Simulation summary

compound & space group & system & functional & result \\
\hline
trigonal InGaAlAs3 & P3m1 & - & DFT (PBE) & volume per atom 25.6 Å3/atom \\
rhombohedral ScAlN2 & R-3m & (10-10)-oriented surface, thickness t = 3.5 Å & DFT (PBE) & surface energy γ 2.04 J/m2 \\
SrCuO2 & Cmcm & - & DFT (PBE) & formation enthalpy -1.73 eV per atom \\
monoclinic Lu2AlGaO6 & Cm & - & HSE06@PBE & calculated energy gap 5.62 eV \\